Simulation summary

compound  symmetry  theory  remark  calculated E_gap [eV]
Cu8Au4Ga  Pmm2  DFT (r2SCAN)  -  0.0
KEr2CuS4  Cmcm  hybrid DFT (HSE06)  4f levels left out  2.0
C10H9N3O2  P2_1  hybrid DFT (HSE06)  -  4.7
SrMnSn2Br8  P2/m  hybrid DFT (HSE06)  -  3.2